DFT results

Crystal, Case, Method, Remark, d_min(Si_ads-Ti_surf) [Å]
SiH2 adsorbed on bare C54-TiSi2(001), "coverage 0.64 per nm², intact", rev-vdW-DF2, "the thin slab distorts; the surface is metastable, as it has a lower form", 2.67